DFT results

| Crystal | Space group | Functional | Formation energy [eV per atom] |
|---|---|---|---|
| NaLi2LuP2 | P-3m1 | MACE-MPA-0 (machine-learned potential) | -0.89 |